r2SCAN+rVV10 gives K6MgO24P6Ta2 (#147) a magnetic moment per atom of 0.00 μ_B/atom.
DFT-r2SCAN gives BiIn3O6 (#206) a volume per atom of 14.1 Å3/atom.